First-principles data

Li2CuAl3O6 (C2/m) by PBE => formation energy -2.40 eV per atom
CaCu2Ge2 (I4/mmm) by PBE => formation energy -0.37 eV per atom
Pb2ZrNbO6 (R3m) by r2SCAN => formation energy -2.46 eV per atom
ScInGa2O6 (R3) by PBE (remark: doubtful: it includes the strain energy of another functional's geometry) => formation energy -2.13 eV per atom